MgSi2 in R-3m
functional: GGA-PBEsol
elastic tensor component C13: 32.70 GPa
elastic tensor component C33: 106.9 GPa
elastic tensor component C44: 27.70 GPa
Hill-averaged Poisson ratio: 0.262
longitudinal wave velocity of the polycrystalline aggregate: 7.099 km/s
transverse wave speed cT in a polycrystalline solid: 4.032 km/s

TiIn3 in I4/mmm
functional: HISS
elastic tensor component C13: 44.55 GPa
elastic tensor component C33: 150.0 GPa
elastic tensor component C44: 42.04 GPa
Hill-averaged Poisson ratio: 0.273
longitudinal wave velocity of the polycrystalline aggregate: 4.388 km/s
transverse wave speed cT in a polycrystalline solid: 2.454 km/s